Simulation summary

Task: estimate the HSE06 result for a Zr_Hf-W_Hf pair in m-HfO2 (charge +1, spin 1/2, about C1 symmetry, nucleus: Hf with 7 O at 2.04 to 2.23 Å, 3.42 Å from the atom with the most spin) (remark: hardly checked against measurements for such a metal; the isotropic part lacks core polarization).
Answer: ¹⁷⁷Hf isotropic hyperfine parameter a_iso 26.6 MHz and ¹⁷⁷Hf anisotropic hyperfine parameter b (A∥ = a + 2b) 1.03 MHz